Calculated properties

| Crystal | Space group | Case | Theory | Remark | Result |
|---|---|---|---|---|---|
| Zr3TiF8 | R3m, #160 | - | rVV10 | - | formation energy -3.0 eV atom⁻¹ |
| Ag2SiTeO6 | R3 | - | SevenNet-0 (machine-learned potential) | - | min. optical phonon freq. at Γ (imag. as negative) 70.44 cm-1 |
| TaPdAl | I4mm | - | r2SCAN | - | ρ_0λ within the basal plane 13.79 10⁻¹⁶ Ω m²; c-axis resistivity–mean free path product 25.06 10⁻¹⁶ Ω m² |
| NiSn | P6_3/mmc, #194 | ε_[0001] = +1.5%, uniaxial | LDA (VWN) | - | near-Fermi-level density of states (DOS, window half-width ≈ 0.2 eV) 0.540 states/eV per atom; average v_F 6.807 10⁵ m/s |
| YVO4 | I4_1/amd, #141 | ε_[001] = +0.5%, uniaxial | r2SCAN | - | mean lateral strain ε_lat -0.148 % |
| Sr2InBiO6 | C2/m | - | r2SCAN | without LO-TO splitting | highest-frequency Γ mode without LO–TO splitting 671 cm-1 |
| SrMn2C2 | I4/mmm, #139 | - | MACE-MPA-0 (machine-learned potential) | - | volume per atom 14 Å^3/atom |
| TiMo3Si2C6 | P3m1, #156 | +1.5% strain along [0001], no Poisson relaxation | MACE-MPA-0 (machine-learned potential) | - | min. optical phonon freq. at Γ (imag. as negative) -116.8 cm-1 |
| Ge2CdS2Te | P3m1, #156 | - | r2SCAN | - | single-crystal elastic constant C44 -10.34 GPa |
| MgCdZn2Se2S2 | C2 | -1.5% biaxial strain in the (001) plane | PBEsol | - | min. optical phonon freq. at Γ (imag. as negative) 62.07 cm-1 |
| Al2SSe2 | Imm2, #44 | - | PET-OMAD-S (machine-learned potential) | - | bulk modulus B_0 27 GPa |
| MgCN2 | P6_3/mmc, #194 | -3.6% strain along [1-100], no Poisson relaxation | HSE06 | - | nearest-neighbor distance averaged over all atoms 1.451 Å; shortest N–neighbor distance in the first coordination shell 1.219 Å; longest N–neighbour distance in the first coordination sphere 1.219 Å |